Computed values

r2SCAN + SOC predicts that rhombohedral AuRhS2 (No. 166) (remark: The undoped crystal's own electrons and holes change the coefficient by 10 μV/K or more up to 10¹⁸ per cm³ at 600 K and up to 10¹⁹ at 900 K, and the second set's often at heavier doping and lower temperature too. Those values, of which some even have their sign reversed, hang on the gap, and on giving electrons and holes the same relaxation time. r2SCAN usually makes a gap too narrow. HSE06 gives these bands a gap of 1.53 eV) has an equilibrium electron-hole pair density of the undoped crystal at 600 K of 5.5e+16 cm⁻³ and an equilibrium electron-hole pair density of the undoped crystal at 900 K of 1.6e+18 cm⁻³.

HSE06 + SOC gives Bi2GeS4 (R-3m) an equilibrium electron-hole pair density of the undoped crystal at 600 K of 5.2e+16 cm⁻³ and an equilibrium electron-hole pair density of the undoped crystal at 900 K of 1.3e+18 cm⁻³.

HSE06 + SOC gives BaCuScTe3 (Cmcm) an equilibrium electron-hole pair density of the undoped crystal at 300 K of 6.7e+13 cm⁻³, an equilibrium electron-hole pair density of the undoped crystal at 600 K of 6.8e+16 cm⁻³ and an equilibrium electron-hole pair density of the undoped crystal at 900 K of 9.6e+17 cm⁻³.

HSE06 + SOC predicts that orthorhombic ZrP2 (No. 62) has an equilibrium electron-hole pair density of the undoped crystal at 300 K of 5.2e+20 cm⁻³, an equilibrium electron-hole pair density of the undoped crystal at 600 K of 5.5e+20 cm⁻³ and an equilibrium electron-hole pair density of the undoped crystal at 900 K of 6.1e+20 cm⁻³.

HSE06 + SOC predicts that trigonal CaMg2Sb2 (No. 164) has an equilibrium electron-hole pair density of the undoped crystal at 600 K of 5.7e+14 cm⁻³ and an equilibrium electron-hole pair density of the undoped crystal at 900 K of 4.8e+16 cm⁻³.

r2SCAN + SOC gives monoclinic Ag2HgSnSe2S2 (No. 5) (remark: The undoped crystal's own electrons and holes change the coefficient by 10 μV/K or more up to 10¹⁸ per cm³ at 300 K, up to 10¹⁹ at 600 K and up to 10²⁰ at 900 K, and the second set's often at heavier doping and lower temperature too. Those values, of which some even have their sign reversed, hang on the gap, and on giving electrons and holes the same relaxation time. r2SCAN usually makes a gap too narrow. HSE06 gives these bands a gap of 0.74 eV) an equilibrium electron-hole pair density of the undoped crystal at 300 K of 7.4e+16 cm⁻³, an equilibrium electron-hole pair density of the undoped crystal at 600 K of 1.9e+18 cm⁻³ and an equilibrium electron-hole pair density of the undoped crystal at 900 K of 8e+18 cm⁻³.

r2SCAN + SOC gives rhombohedral Sn2P2S6 (No. 148) an equilibrium electron-hole pair density of the undoped crystal at 900 K of 1.5e+16 cm⁻³.

r2SCAN + SOC gives monoclinic Ca3Si2P4 (No. 14) (remark: The undoped crystal's own electrons and holes change the coefficient by 10 μV/K or more up to 10¹⁸ per cm³ at 900 K, and the second set's often at heavier doping and lower temperature too. Those values hang on the gap, and on giving electrons and holes the same relaxation time. r2SCAN usually makes a gap too narrow. HSE06 gives these bands a gap of 1.52 eV) an equilibrium electron-hole pair density of the undoped crystal at 600 K of 1.3e+15 cm⁻³ and an equilibrium electron-hole pair density of the undoped crystal at 900 K of 1e+17 cm⁻³.

r2SCAN + SOC gives ZnPdTeO6 (P-31c) an equilibrium electron-hole pair density of the undoped crystal at 900 K of 1.1e+16 cm⁻³.

r2SCAN + SOC gives Sc3AsTe3 (P21/m) (remark: The undoped crystal's own electrons and holes change the coefficient by 10 μV/K or more up to 10²⁰ per cm³ at 300 K, up to 10²¹ at 600 K and up to 10²¹ at 900 K, and the second set's often at heavier doping and lower temperature too. Those values, of which some even have their sign reversed, hang on the overlap, and on giving electrons and holes the same relaxation time. r2SCAN can close a real gap) an equilibrium electron-hole pair density of the undoped crystal at 300 K of 1.9e+20 cm⁻³, an equilibrium electron-hole pair density of the undoped crystal at 600 K of 2.5e+20 cm⁻³ and an equilibrium electron-hole pair density of the undoped crystal at 900 K of 3.4e+20 cm⁻³.

r2SCAN + SOC gives orthorhombic Zr2SeS3 (No. 31) (remark: The undoped crystal's own electrons and holes change the coefficient by 10 μV/K or more up to 10¹⁸ per cm³ at 900 K, and the second set's often at heavier doping and lower temperature too. Those values hang on the gap, and on giving electrons and holes the same relaxation time. r2SCAN usually makes a gap too narrow. HSE06 gives these bands a gap of 1.45 eV) an equilibrium electron-hole pair density of the undoped crystal at 600 K of 7.6e+15 cm⁻³ and an equilibrium electron-hole pair density of the undoped crystal at 900 K of 4.6e+17 cm⁻³.

r2SCAN + SOC predicts that trigonal CaGe2 (No. 164) (remark: The undoped crystal's own electrons and holes change the coefficient by 10 μV/K or more up to 10²⁰ per cm³ at 300 K, up to 10²⁰ at 600 K and up to 10²⁰ at 900 K, and the second set's often at heavier doping and lower temperature too. Those values, of which some even have their sign reversed, hang on the overlap, and on giving electrons and holes the same relaxation time. r2SCAN can close a real gap. HSE06 gives these bands no gap) has an equilibrium electron-hole pair density of the undoped crystal at 300 K of 3.3e+20 cm⁻³, an equilibrium electron-hole pair density of the undoped crystal at 600 K of 3.5e+20 cm⁻³ and an equilibrium electron-hole pair density of the undoped crystal at 900 K of 4e+20 cm⁻³.

HSE06 + SOC predicts that tetragonal Ba5Bi2OTe (No. 123) has an equilibrium electron-hole pair density of the undoped crystal at 300 K of 1.8e+15 cm⁻³, an equilibrium electron-hole pair density of the undoped crystal at 600 K of 2.5e+17 cm⁻³ and an equilibrium electron-hole pair density of the undoped crystal at 900 K of 1.9e+18 cm⁻³.

HSE06 + SOC predicts that ullmannite-type BiIrS has an equilibrium electron-hole pair density of the undoped crystal at 600 K of 1.3e+15 cm⁻³ and an equilibrium electron-hole pair density of the undoped crystal at 900 K of 1.4e+17 cm⁻³.

r2SCAN + SOC predicts that rhombohedral Ba2NCl (No. 166) (remark: The undoped crystal's own electrons and holes change the coefficient by 10 μV/K or more up to 10¹⁸ per cm³ at 900 K, and the second set's often at heavier doping and lower temperature too. Those values hang on the gap, and on giving electrons and holes the same relaxation time. r2SCAN usually makes a gap too narrow. HSE06 gives these bands a gap of 1.88 eV) has an equilibrium electron-hole pair density of the undoped crystal at 600 K of 3.1e+15 cm⁻³ and an equilibrium electron-hole pair density of the undoped crystal at 900 K of 2.9e+17 cm⁻³.

r2SCAN + SOC gives tetragonal InGaSb2 (No. 122) (remark: The undoped crystal's own electrons and holes change the coefficient by 10 μV/K or more up to 10¹⁸ per cm³ at 300 K, up to 10¹⁹ at 600 K and up to 10¹⁹ at 900 K, and the second set's often at heavier doping and lower temperature too. Those values, of which some even have their sign reversed, hang on the gap, and on giving electrons and holes the same relaxation time. r2SCAN usually makes a gap too narrow. HSE06 gives these bands a gap of 0.39 eV) an equilibrium electron-hole pair density of the undoped crystal at 300 K of 9.7e+16 cm⁻³, an equilibrium electron-hole pair density of the undoped crystal at 600 K of 7e+17 cm⁻³ and an equilibrium electron-hole pair density of the undoped crystal at 900 K of 3e+18 cm⁻³.